Computed values

ZrCl3Br (space group Pmn21) was studied in rVV10 (remark: without LO-TO splitting), where its highest zone-center phonon equals 401 cm⁻¹.